Computed values

formula & space group & functional & result \\
\hline
RuMo2Si2 & C2/m & PET-OMat-S (machine-learned potential) & polycrystalline shear modulus in the Voigt-Reuss-Hill approximation 72.05 GPa; modulus of elasticity (Hill average) 194.7 GPa; Poisson's ratio (Voigt–Reuss–Hill average) 0.351; longitudinal sound velocity vl (polycrystalline) 6.233 km/s; S-wave velocity of the polycrystalline material 2.987 km/s; Debye temperature (elastic) 411.4 K \\
gadolinium dicarbide & C2/c & PET-OMat-S (machine-learned potential) & polycrystalline shear modulus in the Voigt-Reuss-Hill approximation 44.32 GPa; modulus of elasticity (Hill average) 113.8 GPa; Poisson's ratio (Voigt–Reuss–Hill average) 0.284; longitudinal sound velocity vl (polycrystalline) 4.645 km/s; S-wave velocity of the polycrystalline material 2.552 km/s; Debye temperature (elastic) 345.4 K \\
Ag2SiS3 & Cc & PET-OMat-S (machine-learned potential) & polycrystalline shear modulus in the Voigt-Reuss-Hill approximation 15.31 GPa; modulus of elasticity (Hill average) 41.83 GPa; Poisson's ratio (Voigt–Reuss–Hill average) 0.366; longitudinal sound velocity vl (polycrystalline) 4.094 km/s; S-wave velocity of the polycrystalline material 1.879 km/s; Debye temperature (elastic) 226.0 K \\
Ag3AuIn8 & I4/m & PET-MAD-S 1.6 (machine-learned potential) & polycrystalline shear modulus in the Voigt-Reuss-Hill approximation 12.73 GPa; modulus of elasticity (Hill average) 35.46 GPa; max. Γ phonon freq. (computed cell) 163.8 1/cm; energy relative to the ordered P422 structure 0.955 meV per atom; Poisson's ratio (Voigt–Reuss–Hill average) 0.393; longitudinal sound velocity vl (polycrystalline) 2.858 km/s \\
RaAs2O6 & P-31m & r2SCAN & polycrystalline shear modulus in the Voigt-Reuss-Hill approximation 57.49 GPa; modulus of elasticity (Hill average) 148.4 GPa; elastic constant C11 254.8 GPa; elastic constant C12 95.90 GPa; elastic constant C13 56.19 GPa \\
FeIn3 & P42/mnm & PBEsol & polycrystalline shear modulus in the Voigt-Reuss-Hill approximation 50.54 GPa; modulus of elasticity (Hill average) 127.3 GPa; elastic constant C11 151.8 GPa; elastic constant C12 59.13 GPa; elastic constant C13 64.92 GPa \\
YSn2N3 & I4/mmm & PET-OMAD-S (machine-learned potential) & polycrystalline shear modulus in the Voigt-Reuss-Hill approximation 66.53 GPa; modulus of elasticity (Hill average) 171.8 GPa; elastic constant C11 258.6 GPa; elastic constant C12 75.17 GPa; elastic constant C13 92.98 GPa; elastic constant C33 199.9 GPa \\
CrPt6Ga & P4/mmm & MACE-MPA-0 (machine-learned potential) & polycrystalline shear modulus in the Voigt-Reuss-Hill approximation 78.03 GPa; modulus of elasticity (Hill average) 209.8 GPa; elastic constant C11 305.4 GPa; elastic constant C12 181.7 GPa; elastic constant C13 187.4 GPa; elastic constant C33 295.3 GPa \\